Computed values

With r²SCAN, we obtain for the bound B–vacancy pair, with the vacancy on the Ru site, in RuAl [Pm-3m, #221] (B coordination: 7 Ru + 1 Al, one Al atom shifted from Al site to Ru site) a closest B-Ru contact of 2.17 angstrom, a closest B-Al contact of 2.82 angstrom and a d(B–V_Al) with the vacancy at the nearest ideal Al site of 0.36 angstrom.
Calculations on the (21-31) twin in hcp Ru with B atoms at the boundary (solute in interstitial positions, 1.07 per nm² of boundary area) with r²SCAN yield a smallest distance between an boron atom and any ruthenium atom of 2.11 angstrom, a Bader-analysis charge state of the boron solute (negative = electrons gained) of -0.16 e and a grain boundary expansion relative to the clean boundary, measured along the boundary normal of 0.06 angstrom.